First-principles data

compound	system	method	remark	position of the reacted slab's lowest empty electronic state relative to E_vac after release of any product gas [eV]
OH-functionalized Si(100)-(2×1) with one OH/H pair on each dimer, identically oriented throughout the row	reaction O-H* + BCl3 → O-BCl2* + HCl (first ligand exchange), cell area 1.18 nm²	r2SCAN+rVV10	its k-points omit Γ, so the gap may be too wide	-3.71